First-principles data

Formula; Space group; Case; Functional; Result
Ir3 O8 Ti1; Cmmm; uniaxially strained by -2% along [001]; PBEsol; "longest Ti bond length in the first coordination shell 1.962 angstrom; mean ε_trans 0.825 %"
Re1 S2 Se2 Ti1; Pm; (001) plane strained biaxially by +2%; PBE+D3(BJ); "longest Ti bond length in the first coordination shell 2.562 angstrom; lattice strain perpendicular to the (001) planes -1.492 %"